r²SCAN gives a (001)-oriented monoclinic BeCN2 surface (space group #14) a surface energy of 0.2 J/m2.
r²SCAN+U gives rhombohedral Mn2HfF12 (space group #148) (remark: the crystal is unstable) an energy to give off F2 of 1.26 eV per molecule.
HSE06 predicts that monoclinic K2NaCr3H12 (space group #15) has a calculated band gap of 3.2 eV.
r²SCAN predicts that a (001)-oriented orthorhombic Cu5AuSn2 surface (space group #25) has a surface energy of 0.8 J/m2.
r²SCAN gives trigonal Li2Fe2Os2O9 (space group #165) a formation energy of -1.4 eV/atom.
r²SCAN gives CuIrO4 (space group Cmmm) a density of 8.66 g/cm³, a cohesive energy of 4.47 eV/atom and a states at Fermi level of 0.392 per eV per atom.
r²SCAN predicts that Cs2PtI4Cl2 (space group C2/m) has a shear modulus of 5 GPa and a Young's modulus of 12 GPa.
r²SCAN+rVV10 predicts that monoclinic SnVO3F (space group #14) has a calculated band gap of 0.8 eV.
r²SCAN+rVV10 predicts that orthorhombic Au4S (space group #67) has a magnetic moment of 0.0 μB/atom.
r²SCAN predicts that Fe3Ni4 (space group I4/mmm) has a density of 8.53 g/cm³, an energy above competing phases of 84 meV/atom, a cohesive energy of 4.69 eV/atom and a states at Fermi level of 0.75 per eV per atom.
r²SCAN+rVV10 predicts that monoclinic NiSn2Te3 (space group #11) has a calculated band gap of 0.0 eV.
r²SCAN predicts that In4C3PH11F12 (space group Cm) has a formation energy of -1.5 eV/atom.
r²SCAN+U gives T′-phase neodymium copper oxide a shear modulus of 68.8 GPa and a Young's modulus of 179 GPa.
r²SCAN gives a (10-1)-oriented monoclinic Mn2Al2O7 surface (space group #10) a surface energy of 1.2 J/m2.
r²SCAN predicts that Cu2PdGeO5 (space group P63/mmc) has a largest atomic moment of 0.77 μB, a magnetisation of 0.00 T, a size of the spin polarisation at Fermi level of 0.00 % and a lead of parallel spins over the best other order of -13 meV per magnetic atom.
r²SCAN+U predicts that triclinic Sr16V8O31 (space group #1) has a volume of 14 Å³/atom.
r²SCAN gives a (101)-oriented tetragonal Co4Pt surface (space group #87) a work function of 4.3 eV.
HSEsol predicts that monoclinic K2Nb3Br9 (space group #12) has a calculated least direct gap of 1.60 eV, a density of 4.29 g/cm³ and an energy above competing phases of -17 meV/atom.
Experiment gives PbF2 (phase not stated) a density of 8.24 g/cm³ (298 K) and a cohesive energy of 3.51 eV per atom (heats of formation). r²SCAN gives tetragonal PbF2 (plumbous fluoride) (space group #141) a density of 5.79 g/cm³, an energy above competing phases of 116 meV/atom and a cohesive energy of 3.97 eV/atom.
r²SCAN+rVV10 gives cubic Zn4Sn5Sb6Te (space group #216) a density of 5.71 g/cm³, an energy above competing phases of 7 meV/atom and a cohesive energy of 2.83 eV/atom.
r²SCAN+rVV10 predicts that Ir2Sb3O8 (space group Cc) (no spin) has a density of 9.35 g/cm³, a cohesive energy of 4.73 eV/atom and a states at Fermi level of 0.202 per eV per atom.
r²SCAN predicts that tetragonal KCo2Ge2 (space group #139) has a volume of 19 Å³/atom.
r²SCAN gives monoclinic BaCaPtAs2 (space group #12) a volume of 26 Å³/atom.
r²SCAN gives a (112)-oriented monoclinic LiGaSiSe4 surface (space group #7) a surface energy of 0.5 J/m2.
r²SCAN predicts that Ga2MoO6 (space group P42/mnm) has a density of 5.93 g/cm³, an energy above competing phases of 72 meV/atom and a cohesive energy of 5.16 eV/atom.
r²SCAN gives cubic Ba2LaTaO6 (space group #225) a volume of 16 Å³/atom.
r²SCAN+rVV10 gives rhombohedral B34O9S28 (space group #146) a magnetic moment of 0.0 μB/atom.
r²SCAN gives rhombohedral Sc5Ge2 (space group #166) a density of 4.23 g/cm³, an energy above competing phases of 187 meV/atom, a cohesive energy of 4.50 eV/atom and a states at Fermi level of 0.67 per eV per atom.
r²SCAN+U predicts that orthorhombic BeMn2F6 (space group #62) has a formation energy of -3.1 eV/atom.
r²SCAN+U predicts that MnAlB3O7 (space group C2/m) has a formation energy of -2.7 eV/atom.
r²SCAN gives tetragonal Mn3Zn2Ge5 (space group #123) (remark: the magnetic order is undecided) a largest atomic moment of 3.31 μB, a magnetisation of 0.17 T, a size of the spin polarisation at Fermi level of 12 % and a lead of parallel spins over the best other order of -68 meV per magnetic atom.
r²SCAN+rVV10 gives monoclinic InSnSiN3 (space group #6) a formation energy of -0.4 eV/atom.